Computed values

Within PBEsol, yttrium iron zinc carbide (Y2FeZnC) (P4/mmm, #123) (+3.6% uniaxial strain along [110], other dimensions held) (remark: without LO-TO splitting) is found to have a highest phonon wavenumber at q = 0 (without LO–TO splitting) of 746 1/cm.

Within r2SCAN, ordered Al0.5Ga0.5N (R3m, #160) (+1.6% biaxial strain in the (0001) plane) is found to have an average volume per atom of 11.2 Å3/atom.